Simulation summary

1. monoclinic hafnium oxide, Si-Mg pair (Si_Hf–Mg_Hf), charge -1, spin 1/2, about C1 symmetry, nucleus: Mg with 6 O at 2.06 to 2.30 Å, part of the defect, 3.1 Å from the atom with the most spin: PBEsol on HSE06 geometries (remark: this charge is never the stable one) ²⁵Mg nuclear quadrupole coupling constant 8.25 MHz, spin-up minus spin-down electron count in the atom's Voronoi cell 0.002 electrons
2. wurtzite AlN [P63mc], Ge on Al's site next to Mg on Al's site, charge +1, spin 1/2, about Cs symmetry, nucleus: Mg with 4 N at 1.99 to 2.20 Å, part of the defect, 2.2 Å from the atom with the most spin: r2SCAN on HSE06 geometries ²⁵Mg nuclear quadrupole coupling constant 18.5 MHz, spin-up minus spin-down electron count in the atom's Voronoi cell 0.023 electrons
3. tetragonal strontium titanate [I4/mcm], Mg-F pair (Mg_Ti–F_O), charge 0, spin 1/2, on the O site with 4 Sr and 2 Ti at a mean 2.49 Å, about C1 symmetry, nucleus: Mg with 5 O at 1.99 to 2.04 Å and 1 F at 2.02 Å, part of the defect, 2.04 Å from the atom with the most spin: DD-PBE0 on HSE06 geometries (remark: this charge is never the stable one; some of the distortion may be the host's own) ²⁵Mg nuclear quadrupole coupling constant 3.91 MHz, spin-up minus spin-down electron count in the atom's Voronoi cell -0.004 electrons
4. MgO [Fm-3m], Pd on Mg's site, charge 0, spin 1, about Oh symmetry, nucleus: Mg with 6 O at 2.04 to 2.11 Å, 4.24 Å from the atom with the most spin, mean of 6 alike: HSE06 ²⁵Mg nuclear quadrupole coupling constant -2.50 MHz, η_EFG 0.00, spin-up minus spin-down electron count in the atom's Voronoi cell 0.007 electrons, local s-channel spin population (PAW-sphere projection) 0.002 electrons, atomic p spin population ρp (PAW sphere) 0.002 electrons, d-orbital spin population in the atom's PAW sphere 0.001 electrons
5. 4H-silicon carbide, Mg-B pair (Mg_Si–B_C), 4H polytype, charge -2, spin 1/2, on the quasi-cubic site of C and the quasi-cubic site of Si, about C3v symmetry, nucleus: Mg with 3 C at 2.07 Å and 1 B at 2.21 Å, part of the defect, 2.21 Å from the atom with the most spin: HSE06 ²⁵Mg nuclear quadrupole coupling constant 15.6 MHz, η_EFG 0.00, spin-up minus spin-down electron count in the atom's Voronoi cell 0.112 electrons, local s-channel spin population (PAW-sphere projection) 0.007 electrons, atomic p spin population ρp (PAW sphere) 0.025 electrons, d-orbital spin population in the atom's PAW sphere 0.007 electrons
6. alpha-Al2O3 [R-3c], Mg on Al's site next to Y on Al's site, charge +1, spin 1, about C1 symmetry, nucleus: Mg with 5 O at 1.88 to 2.41 Å, part of the defect, 2.51 Å from the atom with the most spin: HSE06 ²⁵Mg nuclear quadrupole coupling constant 16.2 MHz, η_EFG 0.35, spin-up minus spin-down electron count in the atom's Voronoi cell -0.001 electrons, local s-channel spin population (PAW-sphere projection) -0.002 electrons, atomic p spin population ρp (PAW sphere) -0.002 electrons
7. HZO [Pc], W-Mg pair (W_Hf–Mg_Hf), polar orthorhombic phase, Hf and Zr in alternate (001) planes, charge -2, spin 1, about C1 symmetry, nucleus: Mg with 6 O at 2.07 to 2.30 Å, part of the defect, 3.57 Å from the atom with the most spin: HSE06 (remark: the sign means little, as η is near 1) ²⁵Mg nuclear quadrupole coupling constant -4.83 MHz, η_EFG 1
8. rutile (titanium dioxide), Mg-Al pair (Mg_Ti–Al_Ti), charge 0, spin 1/2, about C1 symmetry, nucleus: Mg with 6 O at 1.99 to 2.29 Å, part of the defect, 2.98 Å from the atom with the most spin: HSE06 (remark: a lower, rearranged state exists) ²⁵Mg nuclear quadrupole coupling constant 8.68 MHz, η_EFG 0.24, spin-up minus spin-down electron count in the atom's Voronoi cell 0.006 electrons, atomic p spin population ρp (PAW sphere) 0.001 electrons, d-orbital spin population in the atom's PAW sphere 0.001 electrons
9. C [Fd-3m], Mg on C's site next to Si on C's site, charge +1, spin 1/2, about Cs symmetry, nucleus: Mg with 9 C at 1.82 to 2.12 Å and 1 Si at 2.23 Å, part of the defect, 1.85 Å from the atom with the most spin: DD-PBE0 on HSE06 geometries (remark: probably depends on the cell's size) ²⁵Mg nuclear quadrupole coupling constant -9.13 MHz, spin-up minus spin-down electron count in the atom's Voronoi cell 0.023 electrons
10. β-Si3N4 [P63/m], Mg on Si's site next to P on Si's site, charge 0, spin 1/2, about C1 symmetry, nucleus: Mg with 4 N at 1.92 to 2.00 Å, part of the defect, 2.0 Å from the atom with the most spin: DD-PBE0 on HSE06 geometries (remark: the sign means little, as η is near 1) ²⁵Mg nuclear quadrupole coupling constant -7.81 MHz
11. h-BN [P63/mmc], Mg on B's site next to N on B's site, at the measured lattice, charge 0, spin 1/2, about C1 symmetry, nucleus: Mg with 4 N at 1.88 to 2.20 Å, part of the defect, 2.83 Å from the atom with the most spin: DD-PBE0 on HSE06 geometries ²⁵Mg nuclear quadrupole coupling constant 8.59 MHz, spin-up minus spin-down electron count in the atom's Voronoi cell 0.012 electrons